Computed values

* monoclinic ZnSnCdO3 (P2_1/m), copper substitutional on zinc (Cu_{Zn}), 1-in-4 replacement: r2SCAN+D3(BJ) total magnetic moment per cell 1 Bohr magnetons, largest local magnetic moment (spin contribution) 0.638 Bohr magnetons
* tetragonal Ti2GeO6 (P4_2/mnm), bismuth substitutional on titanium (Bi_{Ti}), 1-in-8 replacement: r2SCAN+D3(BJ) (remark: doubtful) total magnetic moment per cell 0.333 Bohr magnetons, largest local magnetic moment (spin contribution) 0.062 Bohr magnetons
* monoclinic SnCdCu2Se3Te (Cm), nickel substitutional on copper (Ni_{Cu}), dopant: Ni, 12.5%: GGA-PBEsol (remark: doubtful: the moment doesn't fit the electron count, so bands are partly filled on this k-mesh) total magnetic moment per cell 0.664 Bohr magnetons, largest local magnetic moment (spin contribution) 0.376 Bohr magnetons
* perovskite CrYbO3, neutral lithium interstitial (Li_{i}), simulation box of 40 atoms: GGA-PBEsol (remark: 4f levels left out; 4f moments left out) total magnetic moment per cell 23 Bohr magnetons, largest local magnetic moment (spin contribution) 2.656 Bohr magnetons
* Sr3Al2P4 (C2/c), Ti substituting for Al, 12.5% Ti: BLYP total magnetic moment per cell 1 Bohr magnetons, largest local magnetic moment (spin contribution) 0.577 Bohr magnetons
* monoclinic PbN3Cl (P2_1/m), sulfur substitutional on chlorine (S_{Cl}), 1-in-6 replacement: optB88-vdW (remark: doubtful: the moment doesn't fit the electron count, so bands are partly filled on this k-mesh) total magnetic moment per cell 0.687 Bohr magnetons, largest local magnetic moment (spin contribution) 0.151 Bohr magnetons
* monoclinic Mg3S2Se (Cc), neutral magnesium vacancy (V_{Mg}) (site 3 of 3), simulation box of 48 atoms: BLYP total magnetic moment per cell 2 Bohr magnetons, largest local magnetic moment (spin contribution) 0.394 Bohr magnetons
* tavorite CoLiSO4F, iron substitutional on cobalt (Fe_{Co}) (site 1 of 2), 1-in-4 replacement: r²SCAN total magnetic moment per cell 13 Bohr magnetons, largest local magnetic moment (spin contribution) 3.541 Bohr magnetons